Ba12La8Ti8TaNb7O60 in P3m1 by DFT-HSE06 → calculated SOC-corrected band gap 4.02 eV